amorphous InGaZnO4 of low density (5.24 g/cm³), In atom (bonded to 5 O; 2.44 Å from the defect) at an O vacancy holding two H (charge +2; as one H on metal and a hydroxyl; the missing O was bonded to 2 In and 1 Ga; nearest metals Ga at 1.8 Å, In at 2.3 Å, In at 2.4 Å, Ga at 3.2 Å and In at 3.4 Å); LAK on r2SCAN geometries (remark: such values missed their lab check, which had only other elements; a learned potential made the glass); quadrupole coupling C_Q of ¹¹⁵In 244 MHz